Computed values

| Crystal | Space group | Method | Result |
|---|---|---|---|
| Hf$_2$Ti$_2$AuZn | Cm, no. 8 | DFT-PBEsol | average bond length from Hf to its 12 closest atoms 2.989 Å; average bond length from Ti to its 12 closest atoms 2.926 Å |
| Hf3ZrAl12 | Amm2 | DFT-r2SCAN | average bond length from Hf to its 12 closest atoms 2.883 Å |